When Mg2Zn5O7 [R3m, no. 160] (at 12 gigapascals) is calculated with rigid-ion Morse (force field), the V/N is 11 Å^3/atom.

When Ta3NbS10 [Pmm2] is calculated with DFT-PBEsol, the ΔH_f is -0.7 eV per atom.

When LaNi2VO7 [Pmmn] is calculated with PBE+U, the a is 5.334 Å, the lattice parameter b is 10.69 Å and the lattice parameter c is 5.157 Å.

We ran GFN1-xTB (tight binding) on In2AlP3 [I-4m2, no. 119] and found that its bulk elastic modulus is 70 GPa.